clean NbN(100), recoil ejection of N from the surface, PKA: outermost N with 5 N–Nb bonds to the surface, direction: outward normal, cell: 0.78 nm², temperature: 0 K | PBEsol on r2SCAN geometries (remark: not checked against measurements) | neutral N removal energy at frozen geometry: 7.95 eV
clean anatase TiO₂ (001) slab, etch step CF4(g) → CF3 (on 1 O and 1 Ti) + F (on 1 Ti) (CF4 breaking its C-F bond), periodic surface cell, 1.28 nm² in area | ωB97M-V//r2SCAN+rVV10 (remark: not checked against measurements; a higher saddle may lie on the way; the saddle covers only a later part of the step) | energy barrier from the adsorbed state: 1.88 eV | ΔETS (relative to the separated reactants): 1.63 eV | overall barrier height, max(Ej − Ei) for state j after state i: 1.88 eV